Formula	Space group	Case	Functional	Remark	Result
indium niobium oxide InNbO4	P2/c, No. 13	+2% biaxial strain in (001), no Poisson relaxation	r2SCAN	-	orientationally averaged effective hole mass (harmonic average) 2.045 m_e; average in-plane stress (tensile positive) 7.439 GPa
Sr4ZnCdSn4O2S12	P-4, No. 81	at the lattice parameters of Sr4ZnCdGe4O2S12	PBEsol	doubtful	orientationally averaged effective hole mass (harmonic average) 0.529 m_e